formula & symmetry & method & remark & result & experiment \\
\hline
R-3m PtCoO2(0001) on Cmc21 Al4CO4(110) & - & r2SCAN+rVV10 with HSE06 band edges & this method failed a lab check: a barrier's change between two metals on one substrate & electron barrier 2.76 eV; hole barrier 2.45 eV & - \\
InAs1−xSbx (x = 0.0625)/In0.5Al0.5As0.9375Sb0.0625 heterojunction, coherently strained to (001)-oriented GaSb & - & HSE06+SOC & - & electron barrier from the first layer into the second 0.579 eV; hole barrier from the first layer into the second 0.0972 eV; computed first layer's gap 0.208 eV; computed second layer's gap 0.884 eV & - \\
NH4Li3CaLu3BeF17 & R3, rhombohedral & hybrid DFT (HSE06) & - & computed band gap 8.92 eV & - \\
Ba2Nb5O9(001) [P4/mmm]/LiI(100) [Fm-3m] interface & - & r2SCAN+rVV10 & this method failed a lab check: work of separation & work of separation 0.847 J/m² & - \\
GaP(110) [F-43m]/YFeO3(100) [Pnma] interface & - & r2SCAN+rVV10 & - & work of separation 1.38 J/m²; shortest distance across 1.97 Å; interface dipole 1.28 eV & - \\
L12 Co3Ta & Pm-3m, cubic & DFT (r2SCAN) & - & bulk modulus 251 GPa & - \\
ThSe(100) [Fm-3m]/AlSb(110) [F-43m] interface & - & r2SCAN+rVV10 & - & shortest distance across 2.66 Å; interface dipole -1.64 eV & - \\
In0.3125Ga0.6875As0.75Sb0.25/In0.125Al0.875As0.625Sb0.375 heterojunction, coherently strained to (001)-oriented InP & - & HSE06+SOC & - & electron barrier from the first layer into the second 0.791 eV; hole barrier from the first layer into the second 0.302 eV; computed first layer's gap 0.495 eV; computed second layer's gap 1.59 eV & - \\
Cmcm CaSO4(010) on Fm-3m CaO(100) & - & r2SCAN+rVV10 & - & work of separation 0.530 J/m²; shortest distance across 2.33 Å; interface dipole 0.614 eV & - \\
P63/mmc Mg(10-11) on R32 Ga7Te10(01-12) & - & r2SCAN+rVV10 & this method failed a lab check: work of separation & work of separation 1.11 J/m² & - \\
Al6Ni6Ta5Hf & Cm, monoclinic & DFT (r2SCAN) & the magnetic order is undecided & largest atomic moment 0.34 μB; magnetisation 0.14 T; size of the spin polarisation at Fermi level 11 %; lead of parallel spins over the best other order 0.0 meV per magnetic atom & - \\
Ta2B(001) [I4/mcm]/Mo2B(001) [I4/mcm] interface & - & r2SCAN+rVV10 & - & work of separation 7.40 J/m²; shortest distance across 1.99 Å; contact potential 0.574 eV & - \\
LaOBr(001) [P4/nmm]/Ba2ZnO3(001) [C2/c] & - & r2SCAN+rVV10 with HSE06 band edges & - & valence offset (film less substrate) -2.23 eV; conduction offset (film less substrate) -1.68 eV & - \\
HfSiS(001) [P4/nmm]/Al2O3(01-12) [R-3c] interface & - & r2SCAN+rVV10 & - & shortest distance across 2.42 Å; interface dipole 0.0351 eV & - \\
Al2Mg5Te8 & I-4m2, tetragonal & r2SCAN+rVV10 & - & net magnetic moment 0.00 μB per atom & - \\
GaN/AlxGa1−xN (x = 0.5625) heterojunction, coherently strained to (10−10)-oriented Al0.5625Ga0.4375N & - & HSE06+SOC & - & electron barrier from the first layer into the second 0.591 eV; computed first layer's gap 3.39 eV; computed second layer's gap 4.48 eV & - \\
Nb2CP MAX phase & - & DFT (r2SCAN) & - & density 6.95 g/cm³; energy above competing phases 11 meV/atom; cohesive energy 6.85 eV/atom; states at Fermi level 0.33 per eV per atom & density 7.09 g/cm³ (theoretical density from lattice parameters) \\
Ti6O(0001) [P-31c]/GaSb(111)B [F-43m] interface, coincidence cell 2 & - & r2SCAN+rVV10 & this method failed a lab check: work of separation & work of separation 3.13 J/m² & - \\
F-43m CuCl(110) on Ia-3 Ho2O3(110) & - & r2SCAN+rVV10 with HSE06 band edges & 4f levels left out & valence offset (film less substrate) 2.72 eV; conduction offset (film less substrate) -0.458 eV & - \\
InAs/In0.3125Al0.6875As0.375Sb0.625 on In0.75Ga0.25As(001) & - & HSE06+SOC & - & electron barrier from the first layer into the second 1.23 eV; hole barrier from the first layer into the second -0.207 eV; computed first layer's gap 0.316 eV; computed second layer's gap 1.34 eV & - \\
Fm-3m TiN(100) on Cmcm DyCl3(001) & - & r2SCAN+rVV10 with HSE06 band edges & this method failed a lab check: a barrier's change between two metals on one substrate; 4f levels left out & electron barrier 0.195 eV; hole barrier 4.59 eV & - \\
Co(0001) on SiO2(001) (α-cristobalite structure) & - & r2SCAN+rVV10 & - & spacing 1.55 Å & - \\
amorphous CaZrO3 deposited on 4H-SiC & - & r2SCAN with hybrid band edges & a learned potential made the glass; this method failed a lab check: barrier for electrons & electron barrier 0.176 eV & - \\
La2Si2O7(011) [P2_1/c]/ZnSe(110) [F-43m] & - & r2SCAN+rVV10 with HSE06 band edges & - & valence offset (film less substrate) -1.99 eV; conduction offset (film less substrate) 2.62 eV & - \\